Task: estimate the r²SCAN result for Mg3RhAg2 in #164.
Answer: nearest-neighbour Mg–Ag distance 2.71 Å and nearest-neighbour Mg–Rh distance 2.75 Å

Q: What does r²SCAN give for Hf5Zn4Al in #123?
A: The nearest-neighbour Hf–Zn distance is 2.82 Å and the nearest-neighbour Hf–Al distance is 2.91 Å.

Q: What does r²SCAN give for InAlMoO6 in #102?
A: The nearest-neighbour Mo–O distance is 1.88 Å, the nearest-neighbour Al–O distance is 1.90 Å and the nearest-neighbour In–O distance is 2.11 Å.

Task: estimate the r²SCAN result for Cr2Ni5Ru in #71.
Answer: nearest-neighbour Cr–Ni distance 2.52 Å, nearest-neighbour Cr–Ru distance 2.52 Å and closest Ni–Ni contact distance 2.52 Å

Task: estimate the r²SCAN result for CaMg8Ni4 in #139.
Answer: nearest-neighbour Mg–Ni distance 2.68 Å and nearest-neighbour Ca–Mg distance 3.09 Å

Task: estimate the r²SCAN result for Fe3Ir13 in Amm2.
Answer: nearest-neighbour Fe–Ir distance 2.67 Å and closest Ir–Ir contact distance 2.67 Å

Task: estimate the r²SCAN result for CuNi2Se4 in #227.
Answer: nearest-neighbour Cu–Se distance 2.37 Å and nearest-neighbour Ni–Se distance 2.42 Å

Task: estimate the r2SCAN+rVV10 result for PuBr3·6H2O in #13.
Answer: nearest-neighbour O–H distance 0.97 Å, nearest-neighbour H–Br distance 2.24 Å and nearest-neighbour Pu–O distance 2.43 Å

Task: estimate the r2SCAN+rVV10 result for Ca2P2Se6 in R-3.
Answer: nearest-neighbour P–Se distance 2.20 Å and nearest-neighbour Ca–Se distance 2.96 Å

Q: What does r2SCAN+rVV10 give for KTbHgBr6 in #163?
A: The nearest-neighbour Tb–Br distance is 2.81 Å, the nearest-neighbour Hg–Br distance is 2.82 Å and the nearest-neighbour K–Br distance is 3.23 Å.

Q: What does r2SCAN+rVV10 give for tetragonal barium tetrafluorostannate?
A: The nearest-neighbour Sn–F distance is 2.07 Å and the nearest-neighbour Ba–F distance is 2.61 Å.

Task: estimate the r²SCAN result for Rb3IrO6 in P4/mnc.
Answer: nearest-neighbour Ir–O distance 1.85 Å and nearest-neighbour Rb–O distance 2.75 Å

Q: What does r²SCAN give for Y5Sn3Ge in #193?
A: The nearest-neighbour Y–Ge distance is 2.84 Å and the nearest-neighbour Y–Sn distance is 3.18 Å.

Task: estimate the r²SCAN result for SrFeTa2N4 in #63.
Answer: nearest-neighbour Fe–N distance 1.89 Å, nearest-neighbour Ta–N distance 2.05 Å and nearest-neighbour Sr–N distance 2.46 Å

Q: What does r2SCAN+rVV10 give for La7BCl12 in #148?
A: The nearest-neighbour La–B distance is 2.72 Å and the nearest-neighbour La–Cl distance is 2.86 Å.

Task: estimate the r²SCAN result for BaRhIrSi2 in #119.
Answer: nearest-neighbour Ir–Si distance 2.36 Å, nearest-neighbour Rh–Si distance 2.36 Å and nearest-neighbour Ba–Si distance 3.46 Å

Task: estimate the r2SCAN+U+rVV10 result for Cs3PbMn2Cl9 in #164.
Answer: nearest-neighbour Mn–Cl distance 2.52 Å, nearest-neighbour Pb–Cl distance 2.82 Å and nearest-neighbour Cs–Cl distance 3.68 Å

Task: estimate the r²SCAN result for Ca2YZn3 in P4/mmm.
Answer: nearest-neighbour Y–Zn distance 3.07 Å and nearest-neighbour Ca–Zn distance 3.15 Å

Q: What does r2SCAN+rVV10 give for C10H8BrN3O2 in #2?
A: The nearest-neighbour C–H distance is 1.08 Å, the nearest-neighbour O–N distance is 1.24 Å, the nearest-neighbour C–N distance is 1.31 Å, the closest C–C contact distance is 1.39 Å and the nearest-neighbour C–Br distance is 1.85 Å.

Q: What does r²SCAN give for TlNbB2O6 in #33?
A: The nearest-neighbour B–O distance is 1.35 Å, the nearest-neighbour Nb–O distance is 1.79 Å and the nearest-neighbour Tl–O distance is 2.72 Å.

Q: What does r²SCAN give for La6MgCu in #139?
A: The nearest-neighbour La–Cu distance is 3.31 Å, the nearest-neighbour La–Mg distance is 3.31 Å and the closest La–La contact distance is 3.74 Å.

Task: estimate the r²SCAN result for LaYRu in #14.
Answer: nearest-neighbour La–Ru distance 2.64 Å and nearest-neighbour Y–Ru distance 2.78 Å

Q: What does r²SCAN give for Y4Ir2Au in #166?
A: The nearest-neighbour Y–Ir distance is 2.89 Å and the nearest-neighbour Y–Au distance is 3.02 Å.

Q: What does r²SCAN give for Sc2Rh3Ge5 in #36?
A: The nearest-neighbour Rh–Ge distance is 2.40 Å, the nearest-neighbour Sc–Rh distance is 2.72 Å and the nearest-neighbour Sc–Ge distance is 2.81 Å.